Calculated properties

According to HSE06, Sr2Ga2Si2PN5 (P1, #1) has a calculated Eg of 3.5 eV.